SiO2 [P6322], electrons; r²SCAN + SOC; S at carrier concentration 1e+18 cm⁻³ and T = 600 K -511 uV/K; S at carrier concentration 1e+19 cm⁻³ and T = 600 K -315 uV/K; S at carrier concentration 1e+20 cm⁻³ and T = 600 K -137 uV/K
tetragonal SrAg2Ge2 [I4/mmm, #139], mobile electrons; r²SCAN + SOC (remark: The undoped crystal's own electrons and holes change the coefficient by 10 μV/K or more up to 10²¹ per cm³ at 300 K, up to 10²¹ at 600 K and up to 10²¹ at 900 K, and the second set's often at heavier doping and lower temperature too. Those values, of which some even have their sign reversed, hang on the overlap, and on giving electrons and holes the same relaxation time. r2SCAN can close a real gap); S at carrier concentration 1e+18 cm⁻³ and T = 600 K 3 uV/K; S at carrier concentration 1e+19 cm⁻³ and T = 600 K 3 uV/K; S at carrier concentration 1e+20 cm⁻³ and T = 600 K 3 uV/K; S at carrier concentration 1e+21 cm⁻³ and T = 600 K 3 uV/K
rhombohedral Zn3InGaO6 [R3m, #160], mobile electrons; r²SCAN + SOC; S at carrier concentration 1e+18 cm⁻³ and T = 600 K -393 uV/K; S at carrier concentration 1e+19 cm⁻³ and T = 600 K -204 uV/K; S at carrier concentration 1e+20 cm⁻³ and T = 600 K -68 uV/K
orthorhombic SrZrSe3 [Pnma, #62], mobile electrons; r²SCAN + SOC (remark: The undoped crystal's own electrons and holes change the coefficient by 10 μV/K or more up to 10¹⁹ per cm³ at 600 K and up to 10¹⁹ at 900 K, and the second set's often at heavier doping and lower temperature too. Those values hang on the gap, and on giving electrons and holes the same relaxation time. r2SCAN usually makes a gap too narrow. HSE06 gives these bands a gap of 0.69 eV); S at carrier concentration 1e+18 cm⁻³ and T = 600 K -176 uV/K; S at carrier concentration 1e+19 cm⁻³ and T = 600 K -333 uV/K; S at carrier concentration 1e+20 cm⁻³ and T = 600 K -163 uV/K; S at carrier concentration 1e+21 cm⁻³ and T = 600 K -39 uV/K